Q: What does r2SCAN+rVV10 give for CsNaAgSeCl in Cmc21?
A: The formation energy is -1.31 eV per atom.

Q: What does DFT (r2SCAN) give for Al2WO6 in P321?
A: The shear modulus is 127 GPa and the Young's modulus is 320 GPa.